Computed values

formula & symmetry & case & theory & remark & result \\
\hline
HfTi2Cu3Ga3 & Amm2, No. 38 & - & WC & doubtful: it includes the strain energy of another functional's geometry & formation energy per atom -0.33 eV/atom \\
YAuO2 & P63/mmc & (10-10) surface, 9.2 Å film & HSE06@PBE & - & ionization energy 5.83 eV \\
ScSbSe3 & P21/m, No. 11 & two-dimensional crystal, 1L & BEEF-vdW & - & conduction band minimum below the vacuum level 4.85 eV \\
Ba5Sr2Au2 & P-3m1 & (11-20) surface, 8.9 Å film & DFT (PBEsol) & - & E_vac − E_F 2.46 eV \\
Cs4Na2Li2Te3Se & Fmm2 & - & DFT (PBEsol) & - & mean electronic dielectric constant ε_∞ 4.556; long-wavelength index of refraction (isotropic average) 2.134 \\
FeRu4Co4Ni & P4/m, No. 83 & - & MACE-MPA-0 (machine-learned potential) & - & formation energy per atom 0.21 eV/atom \\
Sr2Zn4InAl3 & P-4m2, No. 115 & neutral Zn monovacancy (V_Zn) (site 2 of 3), simulation box of 30 atoms & r2SCAN meta-GGA & - & mean density of states in a window of roughly ±0.4 eV centred on E_F 0.385 states/eV per atom \\
Hf2CoAl8 & P4/mmm, No. 123 & - & DFT-LDA & - & mean density of states in a window of roughly ±0.4 eV centred on E_F 0.381 states/eV per atom \\
Pb7S5SeTe & Cm, No. 8 & neutral S monovacancy (V_S) (site 2 of 5), simulation box of 42 atoms & HISS & - & theoretical width of the largest electronic gap close to E_F 0.509 eV; theoretical HOMO-LUMO gap 0.481 eV \\
Na2PtS2 & Immm, No. 71 & (100)-oriented surface, 10.6 Å slab & r2SCAN meta-GGA & - & surface formation energy 1.31 J m⁻² \\
kesterite-type Cu2ZnGeTe4 & - & - & OFR2 & doubtful: it includes the strain energy of another functional's geometry & formation energy per atom -0.19 eV/atom \\
Au3Ag2Zn2 & C2/m, No. 12 & (001)-oriented surface, 12.6 Å slab & HSE06 hybrid DFT & doubtful: it includes the strain energy of another functional's geometry & surface formation energy 1.17 J m⁻² \\
Al4Zr2C5 & R-3m, No. 166 & P on the C site (P_C) (next to 5 Al), dopant: P, 20% & r2SCAN meta-GGA & - & mean density of states in a window of roughly ±0.4 eV centred on E_F 0.127 states/eV per atom \\
Pb3SSe2 & P21/m, No. 11 & neutral Pb monovacancy (V_Pb) (next to 3 S and 3 Se), 24-atom supercell, referenced to the pure elements & DFT-LDA & - & E_form 2.54 eV \\
MgHgS2 & Cm & (010) surface, 10.3 Å film & PBEsol+D3 & - & ionization energy 6.04 eV \\
Ni8AgCu3Sn4 & P4/mmm, No. 123 & Zn on the Sn site (Zn_Sn) (next to 4 Ag, 2 Cu and 8 Ni), 1 out of 8 & r2SCAN meta-GGA & - & a-axis lattice constant 3.908 Å; lattice parameter c 13.71 Å; ⟨d⟩ from the doped site to its 14 NNs 2.779 Å; lattice volume change on a per-atom basis -1.560 % \\
thortveitite-type In2Si2O7 & - & Rh on the In site (Rh_In), 1 out of 8 & SG4 & - & theoretical width of the largest electronic gap close to E_F 1.742 eV; theoretical HOMO-LUMO gap 1.742 eV \\
MoNiCu & P-6m2, No. 187 & (11-20)-oriented surface, 10.2 Å slab & HSE06 hybrid DFT & - & theoretical energy band gap 0.00 eV \\
thortveitite-type Sc2Ge2O7 & - & Cr on the Ge site (Cr_Ge), 1 out of 6 & r2SCAN meta-GGA & - & net spin magnetic moment per cell 2 μB; largest on-site spin moment 1.636 μB \\
CaPdCuGa2 & I-4m2 & (100) surface, 4.2 Å film & DFT-LDA & - & surface formation energy 1.17 J m⁻² \\
InSb2S4F & C2/m, No. 12 & - & r²SCAN+D3(BJ) & - & formation energy per atom -0.83 eV/atom \\
ScZnCrO4 & Imma & neutral Sc vacancy, 28-atom cell & DFT (PBEsol) & doubtful & net spin magnetic moment per cell 0.021 μB; largest on-site spin moment 1.796 μB \\
Pt3GeBi5 & - & (10-10)-cut slab, thickness: approx. 11 Å, indexing: ordered cell, substitution: Sb for outermost Bi & TASK & - & E_vac − E_F 4.45 eV \\
Ni7Al3 & C2/m, No. 12 & (010)-oriented surface, 5.4 Å slab & DFT (PBEsol) & - & surface formation energy 2.43 J m⁻² \\